First-principles data

Formula	Symmetry	Functional	Remark	E_f [eV per atom]
ordered In0.4Al0.6As	Imm2	PBEsol	-	-0.33
HInO2	Pmn21	PBE+D3	doubtful: it includes the strain energy of another functional's geometry	-1.42